hafnium iron nitride Hf2FeN2 (I4/mmm) by PBEsol+DMFT → largest screened d-shell local moment in the paramagnetic phase 0.429 μ_B, largest unscreened (instantaneous) d-shell local moment 1.614 μ_B, quasiparticle mass enhancement 1.484
barium lanthanum ruthenium germanide BaLaRu2Ge2 (P4mm), neutral Ru on the Ge site (site 1 of 2), 24-atom cell, μi = μi(pure element) by DFT (r2SCAN) → energy of formation 2.9 eV
spinel zinc gallate, Re on the Ga site, Re doping level: 25% by hybrid DFT (HSE06) → calculated largest gap near EF 2.322 eV, calculated energy gap between occupied and unoccupied states 0.341 eV, total spin moment per cell 2 μ_B, highest spin moment of any atom 1.846 μ_B
aluminum diboride (P6/mmm) by optB86b-vdW → average DOS within approximately ±0.4 eV of the Fermi level 0.126 states/eV per atom
B2 ruthenium aluminide by optB88-vdW+U → average DOS within approximately ±0.4 eV of the Fermi level 0.754 states/eV per atom
InNiF6 (R-3), (10-10) surface, 5.8 Å film by DFT (r2SCAN) → IP 9.1 eV
Zr3IrRh2Zn3 intermetallic (P31m), neutral vacant Rh site, 27 atoms per supercell by optB88-vdW → average DOS within approximately ±0.4 eV of the Fermi level 0.760 states/eV per atom
LaCo2 intermetallic (P6/mmm), (11-20) slab, 5.8 Å thick layer by DFT-PBEsol → workfunction 3.3 eV
ordered Ga0.25Al0.75P0.5Sb0.5 (Cm), (010) slab, 10.3 Å thick layer by r2SCAN+D3(BJ) → calculated E_gap 1.1 eV
Ru2YCP (C2/c) by DFT (r2SCAN) → average DOS within approximately ±0.4 eV of the Fermi level 0.343 states/eV per atom
Sr2Ag2PBi (P3m1), (11-20) slab, 9.3 Å thick layer by HISS → calculated E_gap 1.3 eV
TiGe (Cmcm), (001) surface, 12.8 Å film by hybrid DFT (HSE06) → average DOS within approximately ±0.2 eV of the Fermi level 0.312 states/eV per atom
La2Au3GaAl4 intermetallic (P-4m2) by DFT (r2SCAN) → ΔHf -0.8 eV/atom
Ba2SbSnP (P21/m), (010) surface, 9.2 Å film by hybrid DFT (HSE06) → IP 3.8 eV
In2ZnSSe3 (P1), Sb on the Se site (site 2 of 3), substitution level 1/15 by r2SCAN+rVV10 → total spin moment per cell 1 μ_B, highest spin moment of any atom 0.343 μ_B
In4Al3As4Sb3 (Cm), neutral In vacancy (next to 3 As and 1 Sb), 42-atom cell, from the pure elements by PET-OMat-S (machine-learned potential) → energy of formation 1.4 eV